DFT results

crystal & space group & system & measured & method & remark & result \\
\hline
Co2Ni8Pt5 & C2/m & - & - & r2SCAN & - & rigidity modulus 88 GPa; E 230 GPa \\
monoclinic alite (C3S) & Cm, no. 8 & - & Ca3SiO5 (alite): density = 3.21 g/cm³ & r2SCAN & - & density ρ 3.20 g/cm^3; energy above the lowest-energy combination of other phases 40 meV atom⁻¹; atomization energy per atom 6.05 eV per atom \\
TaNb2SnC2 & P63/mmc & (0001) surface & - & r2SCAN & - & surface energy per unit area 1.40 J/m^2 \\
cubic LaZr$_{2}$N$_{4}$ (100) surface & Fd$\bar{3}$m, no. 227 & - & - & r2SCAN & - & surface energy per unit area 0.98 J/m^2 \\
monoclinic WMoO$_{6}$ (010) surface & Pc, no. 7 & - & - & r2SCAN & - & surface energy per unit area 0.31 J/m^2 \\
YTiNb2S6 & P6322 & - & - & r2SCAN & - & mean atomic volume 20.2 Å^3/atom \\
orthorhombic ZnIn$_{2}$GeN$_{4}$ & Pna2$_{1}$, no. 33 & - & - & r2SCAN & - & enthalpy of formation -0.19 eV per atom \\
Pd2IrO6 & P42/mnm & (211) surface & - & PBEsol & - & electron work function 6.20 eV \\
hexagonal Re$_{3}$C$_{2}$ & P$\bar{6}$m2, no. 187 & - & - & r2SCAN & - & density ρ 17.76 g/cm^3; atomization energy per atom 7.56 eV per atom; DOS at the Fermi level 0.243 per eV per atom \\
tetragonal K$_{4}$Hf$_{3}$Ti$_{9}$N$_{16}$ (101) surface & P4mm, no. 99 & - & - & r2SCAN & - & surface energy per unit area 1.36 J/m^2 \\
alpha-copper(II) orthovanadate & P$\bar{1}$, no. 2 & - & - & r2SCAN+U+rVV10 & - & net magnetization 0.00 μ_B/atom \\
monoclinic Ga$_{3}$AsSe$_{3}$ & Cm, no. 8 & - & - & r2SCAN+rVV10 & - & density ρ 5.13 g/cm^3; energy above the lowest-energy combination of other phases 10 meV atom⁻¹; atomization energy per atom 3.51 eV per atom \\
rhombohedral KNdTeSe & R3m, no. 160 & neutral Se vacancy defect (Vac$_{Se}$) & - & r2SCAN+rVV10 & 4f moments left out & M$_{tot}$(with vacancy) − M$_{tot}$(pristine) 1.04 μB \\
trigonal Pt$_{2}$AuSn$_{2}$Te$_{2}$ (0001) surface & P$\bar{3}$m1, no. 164 & - & - & RPBE & - & E$_{ad}$ of O using RPBE 2.27 eV; adsorption energy of OOH calculated with the RPBE functional 4.59 eV; RPBE adsorption energy of O relative to that of OOH -2.31 eV \\
Hg2Ta2O7 & Fd-3m & - & - & r2SCAN & - & net magnetization 0.00 μ_B/atom \\
Zn2GeSe4 & I-4 & - & - & r2SCAN+rVV10 & - & bulk modulus B$_{0}$ 48 GPa \\